First-principles data

1. CuAlF6(01-12) slab (space group R-3): HSE06, with the vacuum from r2SCAN+rVV10 E_vac − E_CBM (HSE06, most stable face) 9.57 eV
2. Tl2GaCl9(010) slab (space group C222_1): HSE06, with the vacuum from r2SCAN+rVV10 E_vac − E_CBM (HSE06, most stable face) 6.77 eV
3. LiNbO2F2 (space group P21/c), (100) surface: HSE06, with the vacuum from r2SCAN+rVV10 E_vac − E_CBM (HSE06, most stable face) 4.11 eV
4. GaTi2VO8(010) slab (space group Pc): HSE06, with the vacuum from r2SCAN+rVV10 E_vac − E_CBM (HSE06, most stable face) 6.12 eV
5. CsZr2(AsO4)3(01-12) slab (space group R-3c): HSE06, with the vacuum from r2SCAN+rVV10 E_vac − E_CBM (HSE06, most stable face) 2.06 eV
6. potassium hexafluoroosmate(V) (KOsF6) (space group R-3), (11-20) slab: HSE06, with the vacuum from r2SCAN+rVV10 E_vac − E_CBM (HSE06, most stable face) 5.37 eV
7. Ta2VO3(AsO4)3 (space group P-1), (001) surface: HSE06, with the vacuum from r2SCAN+rVV10 E_vac − E_CBM (HSE06, most stable face) 7.01 eV
8. LiUO2(AsO4)·4H2O(001) slab (space group P4/n): HSE06, with the vacuum from r2SCAN+rVV10 E_vac − E_CBM (HSE06, most stable face) 3.90 eV